Computed values

formula; space group; theory; remark; TiS2–ZrS2 mixing energy (Fd-3m endmembers as reference) [meV/atom]
ZrTiS4; Imma; vdW-DF2; -; 11.98
ZrTi3S8; R-3m; LDA; doubtful: the cell and its end members may not have kept one structure; 11.13